Y4Ga5Ge [C2/m]; PET-MAD-S 1.6 (machine-learned potential); minimum optical phonon frequency ω_min at the Γ point (imaginary modes negative): 69.00 1/cm